a-SiO2 with a surface OH coverage of 4.1 per nm², tetrakis(dimethylamido)hafnium adsorbed on a full inhibitor layer of trimethoxy(propyl)silane (bound by Si(nPr)(OMe)3 + H* → SiC5H13O2* + CH4O; 2.8 per nm²), cell footprint 1.45 nm² | HSE06-D3(BJ)//r²SCAN+rVV10 (remark: not checked against measurements; one patch of a glass that a learned potential made; the slab has a lower form) | adsorption energy of the intact molecule, negative when bound -0.73 eV
cubic boron nitride (BN) (F-43m), vacancy–C defect pair (V_N–C_B), lowest-energy configuration for each charge state | DD-r²SCAN (remark: the pair may not be bound; not checked against measurements) | Ω_rel for q = +2 with E_F at the valence-band maximum -0.2 Å^3 | relaxation volume for q = +2, E_F at the CBM 1.0 Å^3 | change in formation energy per unit tensile biaxial strain in the (001) plane for charge state +2 with the Fermi level at the valence band maximum 9 meV/% | minimum ∂E_form/∂ε over orientations, uniaxial tension along [110] with lateral relaxation, charge state +2, Fermi level at E_v -3 meV/% | upper limit over orientations of the formation energy vs. tensile strain slope, uniaxial stress along [110], charge +2, Fermi energy at the valence band edge 13 meV/%
pristine α-Al2O3(0001), surface Al atom (bonded to 5 O; 1.5 Å below the adsorbate-free surface's top heavy atom) beside reacted SiMe3F (split into C2H6FSi (on Al and O) and CH3 (on Al)), areal coverage of 0.73 per square nanometer | PBEsol ΔSCF on r²SCAN+rVV10 geometries (remark: its lab check passed, but had no case like this; other products may be lower) | Al 2p3/2 CLS relative to the substrate component 0.27 eV
gas-phase insertion pathway from GeH4 + SiH2 to GeH3SiH3 | PBE0-D3(BJ)//ωB97X-D3(BJ) | Δ_rH(298 K) -258.5 kJ mol⁻¹
β-silicon nitride, P on the N site (P_N), neutral off-center P on the N 6h site, 1×10²⁰ defects/cm³, directionally averaged | r²SCAN + T-matrix and Boltzmann transport (remark: this method missed its lab check; may not be converged in the phonon mesh; this method makes the pure crystal's conductivity far too high) | added lattice thermal resistivity Δ(1/κ_L) at 300 K 4.7 m K/kW
tetragonal As2Ni2Sr (I4/mmm), relaxed using the r2SCAN functional | HSE06 | product of bulk resistivity and electron mean free path for current along a, with constant mean free path 10.3 ×10⁻¹⁶ Ω m² | resistivity–mean free path product for transport along c, constant-λ approximation 21.1 ×10⁻¹⁶ Ω m² | ρ×λ figure of merit (constant mean free path, from the isotropic average of the conductivity tensor) 12.4 ×10⁻¹⁶ Ω m²
TiAl3 (I4/mmm), N migration by the interstitial mechanism | PBEsol on rescaled r²SCAN geometries (remark: not checked against measurements) | activation energy for migration in the (001) plane neglecting zero-point energy 1.54 eV | ZPE-corrected (001) in-plane migration barrier (ZPE from r2SCAN) 1.52 eV
gaseous [ZnH2]2 | PBE0-D3(BJ) | permanent electric dipole moment 0.00 D | energy of the highest occupied molecular orbital -8.07 eV | calculated ΔE_HOMO-LUMO 6.13 eV | ZPE 67.7 kJ mol⁻¹ | standard absolute molar entropy, 298 K 289 J/(mol K) | harmonic wavenumber of the strongest infrared band 1142 cm-1
a-HfO2 with a surface OH coverage of 6.7 per nm², (ethylcyclopentadienyl)(pyrrolyl)ruthenium adsorbed, cell footprint 1.19 nm² | HSE06-D3(BJ)//r²SCAN+rVV10 (remark: not checked against measurements; one patch of a glass that a learned potential made) | adsorption energy of the intact molecule, negative when bound -2.12 eV
amorphous SiO2 film on amorphous InGaZnO4, In atom (bonded to 5 O at 2.00 to 2.34 Å; 3.4 Å from the defect's centre; 0.6 Å into the amorphous SiO2 from the interface) at an O vacancy (charge +2; 1.3 Å into the amorphous InGaZnO4 from the interface) in a stack | r²SCAN ΔSCF on HSE06 geometries (remark: atoms' shifts narrowly missed their lab check; one small model of the interface; includes a wider rearrangement of the stack; atoms move off their sites; includes this model's interface dipole; not converged with the cell's size) | In 3d CLS vs. mean BE inside defect-free a-InGaZnO4 1.43 eV
SiGe (F-43m) at a substitutional Ga doping level of 2.2×10²⁰ cm⁻³ (Si-site dopant fraction x = 0.926%), ordered alloy, neutral dopants in a periodic supercell, undoped r2SCAN lattice parameters, without SOC | LAK on r²SCAN geometries (remark: not checked against measurements) | Fermi level position below the valence band maximum of the undoped host at the same hole concentration with a jellium background 0.134 eV
non-crystalline In–Ga–Zn oxide with [In]:[Ga]:[Zn] = 2:3:1, O atom (bonded to 3 Ga; 3.76 Å from the defect) at an O vacancy holding two H (charge 0; as two H on metals; the missing O was bonded to 1 In and 2 Ga; nearest metals Ga at 1.8 Å, In at 2.1 Å, Ga at 2.5 Å, Zn at 3.3 Å and Ga at 3.4 Å) | r²SCAN (remark: not checked against measurements; a learned potential made the glass; with the core hole its sign may differ) | initial-state ΔBE(O 1s) vs. the O mean in the defect-free film -0.89 eV | initial-state contribution to the O 1s binding energy shift, referenced to the same atom with no defect present -0.05 eV
Ru(CH3NC(CH3)NCH2)(Me-amd)(CO)2 adsorbed on Ru(10-11), Me-amd: N,N'-dimethylacetamidinate | r²SCAN+rVV10//rev-vdW-DF2 (remark: the same calculation in rev-vdW-DF2 missed its lab check) | energy of formation from Ru(s), CH4(g), NH3(g), H2O(g) and H2(g) 8.85 eV
CH3CH2CH3_ad → CH3CH2CH2_ad + H_ad on RhSi(011) (MnP-type, Si-terminated, axes b < a < c) | harmonic transition-state theory on r²SCAN+rVV10//rev-vdW-DF2 (remark: the same calculation in rev-vdW-DF2 missed its lab check on barriers) | log10 of the forward rate constant in s⁻¹ at 200 °C 1.0 | log10 of the forward rate constant in s⁻¹ at 300 °C 2.8 | log10 of the forward rate constant in s⁻¹ at 400 °C 4.1 | common logarithm of the rate constant of the back reaction in s⁻¹ per site, at 300 °C and unit coverages 0.1 | log₁₀ of the surface reaction probability per collision from the gas phase at 300 °C -8.9
tetragonal (P42/nmc) Hf0.5Zr0.5O2 with Sr on 3.12% of the cation sites and compensating vacancies on 1.56% of the O sites, clamped to the polar phase's (111) plane at -3% biaxial strain, in its own lowest orientation, one quasi-random Zr16Hf15SrO63 cell | LDA (remark: not checked against measurements; the tetragonal cell is distorted, and is tetragonal only on average) | calculated band-gap energy (counting any defect levels) 3.69 eV
CH3CHO* on Al/Co-terminated CoAl(110) | detailed balance with unit sticking on rev-vdW-DF2 (remark: this method missed its lab check on binding energies) | log10 of the desorption rate constant in s⁻¹ at 200 °C 2.1 | log10 of the desorption rate constant in s⁻¹ at 300 °C 4.9 | log10 of the desorption rate constant in s⁻¹ at 400 °C 6.8